{"formula": "ZnCaSrSb2", "sg": "#36", "xc": "r2SCAN meta-GGA", "r2SCAN band gap without spin-orbit coupling [eV]": 0.42}
{"formula": "C12H8Cl2N2", "sg": "#14", "xc": "r2SCAN meta-GGA", "r2SCAN band gap without spin-orbit coupling [eV]": 2.21}
{"formula": "SrB2O(OH)6·2H2O", "sg": "#2", "xc": "r2SCAN meta-GGA", "r2SCAN band gap without spin-orbit coupling [eV]": 5.83}
{"formula": "Be17Ca12O29", "sg": "#216", "xc": "r2SCAN meta-GGA", "r2SCAN band gap without spin-orbit coupling [eV]": 4.05}
{"formula": "pentahydrite (MgSO4·5H2O)", "xc": "r2SCAN meta-GGA", "r2SCAN band gap without spin-orbit coupling [eV]": 6.16}
{"formula": "Sr8As5Cl", "sg": "I-4", "xc": "r2SCAN meta-GGA", "r2SCAN band gap without spin-orbit coupling [eV]": 1.63}
{"formula": "C10H12O2", "sg": "#2", "xc": "r2SCAN meta-GGA", "r2SCAN band gap without spin-orbit coupling [eV]": 5.40}
{"formula": "Ga4O9B2", "sg": "#12", "xc": "r2SCAN meta-GGA", "r2SCAN band gap without spin-orbit coupling [eV]": 4.12, "experimental value": "band gap 4.46 eV (powder, hydrothermal synthesis)"}